DFT results

[DD-PBE0 on HSE06 geometries] 4H-silicon carbide (No. 186), Oᵢ-Al_Si pair, 4H polytype, charge 0, spin 1/2, on the quasi-cubic site of Si, about Cs symmetry, nucleus: C with 1 O at 1.37 Å, 2 Si at 1.82 Å and 1 Al at 2.36 Å, with the most spin: isotropic ¹³C hyperfine coupling constant = 69.5 MHz, anisotropic ¹³C HFC A_aniso (A∥ = A_iso + 2A_aniso) = 65.0 MHz, Voronoi spin population of the atom = 0.640 electrons